DFT results

the uncharged aqueous species [Ga(C₂O₄)(OH)(H₂O)₃] (octahedral, singlet, ligand bound by 2 carboxyl O; ligand, in any protonation state: oxalate) was studied in ωB97M-V/SMD//B3LYP-D4 with no outer waters, where its Ga IAO atomic charge equals 1.33 e, its intrinsic atomic orbital charge on the oxalate ligand equals -1.40 e, its mean IAO partial charge on the H₂O ligands equals 0.21 e, its OH ligand charge (IAO) equals -0.56 e and its intrinsic atomic orbital (IAO) charge of the most positive hydrogen equals 0.445 e.
the second intermediate in the aqueous cleavage of the Si-N bond of Si(NH2)2F-NHSiH3 (a cluster model of silicon nitride) by acid hydrolysis with H3O⁺ (2 further explicit waters, etchant at 1 mol/L, associative path; at this point: adduct) was studied in ωB97M-V/SMD//B3LYP-D4, where its WBI(Si–N_leaving) equals 0.79, its charge of the central Si in Knizia's intrinsic atomic orbital scheme equals 1.85 e, its partial charge on the leaving nitrogen from intrinsic atomic orbital analysis equals -1.19 e and its Si-O WBO (newly formed bond) equals 0.77.
Within r2SCAN, cubic GaAs (No. 216) (constant hydrostatic P = −2 GPa, tension ∥ [111], other σij relaxed, σ and ε referenced to the state under P alone) (remark: not checked against measurements) is found to have an ideal tensile strength σ_ideal at the first Cauchy stress maximum of 10.8 GPa and a nominal tensile strain at the stress maximum of 13.8 %.
Within HISS, B_Ga in GaN (spin-polarized, total moment 1 μB at charge state +1 and 0 μB at charge state 0) (remark: such values missed their lab check) is found to have an effective phonon energy at charge +1, +1/0 configuration coordinate of 39 meV, a Franck–Condon energy EFC in final charge state 0, from the ground-state geometry of initial charge state +1 of 1.35 eV, a Huang–Rhys factor S for relaxation in charge state 0 from the geometry of charge state +1 of 24, an effective phonon energy at charge 0, +1/0 configuration coordinate of 55 meV and a luminescence band width at 0 K for capture of an electron by the defect with charge +1 of 0.37 eV.
Within r2SCAN+rVV10, the etch step (*Si)2(*SiCl)CCl + HCl(g) → (*Si)(*SiCl)CHCl + *SiCl (HCl breaking the C-Si back bond; C in place of the reacting Si atom) on Si(100)-(2×1), with one Cl on each dimer atom (1.18 nm² cell) (remark: not checked against measurements) is found to have an E_ads = E(surface + reactant) − E(surface) − E(reactant) of -0.17 eV and a ΔE_rxn from isolated reactants to product of -0.24 eV.
oxygen interstitial close to the amorphous HfO₂/amorphous In₃GaZn₂O₈ interface (1.8 Å into the amorphous In3GaZn2O8 from interface 1, bonded to 1 Hf + 1 O at charge +2, bonded to 1 Hf + 2 Zn at charge -2) was studied in HSE06 (remark: one site in one model; the glass itself may hold the carrier; its depth differs with its charge; this method missed its lab check), where its (0/-2) charge transition level above the a-HfO₂ VBM equals 1.97 eV and its E_CBM(a-HfO₂) − ε(0/-2) equals 3.58 eV.
An O atom (bonded to C, and to Ru of the surface; one of 2 alike) of intact adsorbed CoCp(CO)2 on Ru(0001), with a quarter layer of O in hcp hollows (2×2) (coverage 0.99 per nm²) was studied in RPBE ΔSCF on r2SCAN+rVV10 geometries (remark: its lab check passed, but had no case like this), where its O 1s XPS peak position on a Fermi-referenced binding-energy scale calibrated with one measured line equals 530.99 eV.
A Ga atom (bonded to 5 O at 1.86 to 2.02 Å) in In-Ga-Zn oxide (amorphous, 2:1:3 metal atomic ratio) (defect-free, melt-quenched sample 1) was studied in HSE06 on r2SCAN geometries (remark: such values missed their lab check; a learned potential made the glass), where its ⁷¹Ga C_Q equals 19.4 MHz.
vanadium-doped 2H-WSe₂ (P63/mmc) at a doping level of 5.0×10²⁰ atoms/cm³ (3.12% W-site substitution) (bulk layered compound, periodic impurities in the neutral charge state, lattice vectors from r2SCAN+rVV10 before doping, SOC off) was studied in r2SCAN on r2SCAN+rVV10 geometries (remark: the same calculation in HSE06 missed its lab check), where its calculated Eg(charged) − Eg(neutral) for the undoped host with as many holes in jellium equals 0.007 eV.
Within r2SCAN+rVV10, butanal adsorbed on dried amorphous SiO2, with strained, exposed Si and 1.4 free OH per nm² (coverage 0.69 per nm², reacted: its O on 1 Si, 1 of its C on 1 O, inserted into a surface bond, and in the surface 1 Si-O bond opened) (remark: this method missed its lab check; one small patch, and a learned potential made the glass; the surface is metastable, as it has a lower form; other products may be lower) is found to have a reactive chemisorption energy, gas-phase reference (negative = exothermic) of -2.50 eV.
Sn_C in 4H-SiC (site 2b, first coordination shell 4 × Si, average site–Si distance 1.88 Å) was studied in HSE06, where its luminescence band width at 300 K for capture of an electron by the defect with charge +1 equals 0.44 eV.
Within optB88-vdW//rev-vdW-DF2, an adlayer of acac on Rh(211) (1.78 nm² cell, acac: acetylacetonate) (remark: not checked against measurements) is found to have an adlayer energy of formation normalized per adsorbate, 3.9 adsorbates per nm², reference gases CH₄, H₂O and H₂ of 4.36 eV.
Within r2SCAN, Ag solute in hexagonal Ti (No. 194) (remark: this method missed its lab check) is found to have an equilibrium activation enthalpy of interstitial diffusion, with its most stable site as the zero of energy of 3.07 eV.
Within r2SCAN on r2SCAN+rVV10 geometries, a free-standing (101) slab of tetragonal (P42/nmc) Hf₀.₅Zr₀.₅O₂ with 5 cation layers (3.6 x 3.6 x 5.2 Å reference cell for hkl, interleaved Hf and Zr planes, top and bottom surfaces each with 5 H₂O adsorbed per 45 Å² cell) (remark: the same calculation in r2SCAN+rVV10 missed its lab check) is found to have an E_surf (mean of both faces, relative to the crystal and free H2O at 0 K) of -0.56 J/m^2 and a total-energy change on adsorption per H₂O added to the pristine slab (negative if stabilizing) of -1.034 eV.
Interstitial W in alpha-Al2O3 (R-3c) (charge +1, spin 1/2, about Ci symmetry, nucleus: O with 4 Al at 1.87 to 2.20 Å and 1 W at 2.13 Å, 2.13 Å from the atom with the most spin, mean of 2 alike) was studied in HSE06, where its oxygen-17 hyperfine interaction tensor eigenvalue closest to zero equals 5.19 MHz, its intermediate-magnitude principal value of the ¹⁷O hyperfine tensor equals -6.57 MHz, its ¹⁷O principal hyperfine coupling constant (largest in magnitude) equals 7.06 MHz and its core contribution to the ¹⁷O Fermi contact term equals 1.78 MHz.
9R Li (No. 166) ((101̄1) single crystal, in-plane transport perpendicular to [1̄21̄0], fully diffuse surface scattering (p = 0)) was studied in r2SCAN + a Boltzmann size-effect model (remark: not checked against measurements), where its electrical resistivity at T = 295 K for a square cross-section interconnect line with 5 nm width equals 32.4 μΩ·cm, its electrical resistivity at T = 295 K for a square cross-section interconnect line with 10 nm width equals 20.2 μΩ·cm and its electrical resistivity at T = 295 K for a square cross-section interconnect line with 20 nm width equals 14.1 μΩ·cm.